α-Al2O3 in R-3c, rhombohedral, P_Al center, charge -3, spin 1/2, about C1 symmetry, nucleus: O with 4 Al at 1.79 to 2.02 Å, 2.78 Å from the atom with the most spin by HSE06 (remark: this charge is never the stable one) → ¹⁷O principal hyperfine coupling constant (smallest in magnitude) -20.1 MHz, intermediate-magnitude principal value of the ¹⁷O hyperfine tensor -20.5 MHz, largest-magnitude principal value of the ¹⁷O hyperfine tensor -35.1 MHz, A_iso^core(¹⁷O) 3.28 MHz